First-principles data

TM run on TiRhCuSn (F-43m), (110) surface, 8.8 Å film finished: work function = 4.42 eV